| crystal | symmetry | method | result |
|---|---|---|---|
| GdIBr | Pm | r2SCAN+rVV10 | largest spin moment within a sphere 7.39 μB |
| CaV4O9 | P4/n | r2SCAN+U | largest spin moment within a sphere 0.70 μB; best other order less best altermagnet -0.5 meV per magnetic atom |
| Ba2CrSnO6 | I4/mmm | r2SCAN+U | largest spin moment within a sphere 1.72 μB |
| MoCo3Ga2 | P4/mmm | DFT-r2SCAN | largest spin moment within a sphere 1.35 μB |